According to HSE06 ΔSCF on r2SCAN+rVV10 geometries, a Mg atom (in C5H5Mg; bonded to 5 C, and to 2 O of the surface) of the adsorbed product of the step O-H* + MgCp2 → O-Mg(C5H5)* + CpH on hydroxyl-terminated bixbyite In₂O₃(111) with 3.4 bridging OH groups per square nanometer (coverage 0.56 per nm²) (remark: not checked against measurements; the product may have lower forms) has a Mg 2p3/2 BE shift referenced to Mg bonded to 10 C in the free bis(cyclopentadienyl)magnesium molecule of -1.98 eV.